Simulation summary

We ran MS-B86bl on Ag substituting for Mg in zinc-blende MgSe (F-43m) (1 in 27) (remark: doubtful: it includes the strain energy of another functional's geometry) and found that its substitution energy E<sub>sub</sub> is 3.58 eV.

We ran HSE06 on zinc on a lattice site in cubic V (#229) (1 in 32) and found that its substitution energy E<sub>sub</sub> is -0.15 eV.

We ran PET-MAD-S 1.6 (machine-learned potential) on a strontium-on-potassium substitution in monoclinic KAs<sub>2</sub> (#12) (1 in 12) and found that its substitution energy E<sub>sub</sub> is -0.54 eV.

When a titanium-on-hafnium substitution in hexagonal HfCuSn (#186) (1 in 12) is calculated with PBEsol, the substitution energy E<sub>sub</sub> is 0.17 eV.

When a mercury-on-gallium substitution (site 2 of 2) in orthorhombic ordered In<sub>0.4</sub>Ga<sub>0.6</sub>Sb (#22) (1 in 9) is calculated with PBEsol, the substitution energy E<sub>sub</sub> is 0.66 eV.

We ran LDA on a bromine-on-selenium substitution in chalcopyrite AgGaSe<sub>2</sub> (1 in 16) (remark: doubtful: it includes the strain energy of another functional's geometry) and found that its substitution energy E<sub>sub</sub> is 0.56 eV.

When a palladium-on-copper substitution in hexagonal Ti<sub>3</sub>Co<sub>2</sub>Cu<sub>3</sub> (#189) (1 in 9) is calculated with r2SCAN+SOC (remark: doubtful: it includes the strain energy of another functional's geometry), the substitution energy E<sub>sub</sub> is -0.95 eV.

We ran LDA on an antimony-on-lead substitution (site 2 of 3) in orthorhombic ordered PbS<sub>0.25</sub>Se<sub>0.75</sub> (#44) (1 in 16) (remark: doubtful) and found that its substitution energy E<sub>sub</sub> is 1.11 eV.

When a sodium-on-barium substitution in rhombohedral Ba<sub>3</sub>NiO<sub>4</sub> (#167) (1 in 12) is calculated with r2SCAN+rVV10, the substitution energy E<sub>sub</sub> is 3.39 eV.

We ran PBEsol on a zirconium-on-niobium substitution (next to 4 Nb and 8 Pt) in tetragonal Nb<sub>4</sub>RhPt<sub>3</sub> (#123) (1 in 16) (remark: doubtful) and found that its substitution energy E<sub>sub</sub> is -0.42 eV.

We ran HSE06 on a lead-on-antimony substitution in tetragonal La<sub>2</sub>Ni<sub>4</sub>SbAs<sub>3</sub> (#115) (1 in 4) (remark: doubtful: it includes the strain energy of another functional's geometry) and found that its substitution energy E<sub>sub</sub> is 1.12 eV.

When a gold-on-palladium substitution in tetragonal LaRhPdGa<sub>2</sub> (#119) (1 in 5) is calculated with r2SCAN+SOC (remark: doubtful: it includes the strain energy of another functional's geometry), the substitution energy E<sub>sub</sub> is 0.57 eV.

When a tin-on-nickel substitution in tetragonal FePt<sub>2</sub>Ni (#123) (1 in 8) is calculated with MS1 (remark: doubtful: it includes the strain energy of another functional's geometry), the substitution energy E<sub>sub</sub> is 0.10 eV.

When a cadmium-on-silver substitution in tetragonal NaAgIn<sub>2</sub>Te<sub>4</sub> (#82) (1 in 4) is calculated with r2SCAN, the substitution energy E<sub>sub</sub> is 0.18 eV.

We ran PBEsol on H substituting for F in K2TlGaF6 (R-3) (1 in 18) and found that its substitution energy E<sub>sub</sub> is 4.13 eV.

We ran PET-MAD-S 1.6 (machine-learned potential) on a tantalum-on-zirconium substitution in hexagonal HfZrSbAs (#186) (1 in 8) and found that its substitution energy E<sub>sub</sub> is 2.16 eV.

We ran PET-OMat-S (machine-learned potential) on an arsenic-on-tellurium substitution (site 3 of 3) in monoclinic Ag<sub>2</sub>SnTe<sub>3</sub> (#9) (1 in 18) and found that its substitution energy E<sub>sub</sub> is 0.87 eV.

We ran r2SCAN on a carbon-on-oxygen substitution (site 1 of 4) in orthorhombic Mg<sub>2</sub>SiO<sub>4</sub> (#36) (1 in 24) and found that its substitution energy E<sub>sub</sub> is 8.50 eV.

When an antimony-on-tin substitution (6-fold site) in hexagonal YV<sub>6</sub>Sn<sub>6</sub> (#191) (1 in 18) is calculated with HSE06 (remark: doubtful: it includes the strain energy of another functional's geometry), the substitution energy E<sub>sub</sub> is -0.37 eV.

When a silver-on-iridium substitution (site 2 of 3) in orthorhombic W<sub>2</sub>Ir<sub>5</sub>Pt (#38) (1 in 20) is calculated with PBEsol, the substitution energy E<sub>sub</sub> is 1.85 eV.

We ran r2SCAN+D3(BJ)-ATM on a hafnium-on-calcium substitution in monoclinic Sr<sub>5</sub>Ca<sub>2</sub> (#12) (1 in 8) (remark: doubtful: it includes the strain energy of another functional's geometry) and found that its substitution energy E<sub>sub</sub> is 2.89 eV.

We ran r2SCAN on an indium-on-magnesium substitution in hexagonal Mg<sub>2</sub>Ga (#194) (1 in 36) (remark: doubtful) and found that its substitution energy E<sub>sub</sub> is -0.25 eV.

We ran r2SCAN on an antimony-on-arsenic substitution in tetragonal MgPt<sub>5</sub>As (#123) (1 in 4) and found that its substitution energy E<sub>sub</sub> is 0.27 eV.

We ran HSE06 on an iodine-on-selenium substitution in a sheet of PtSSe (1 in 12) (remark: doubtful: a missing or small moment may come from starting with too little spin, or none) and found that its substitution energy E<sub>sub</sub> is 1.69 eV.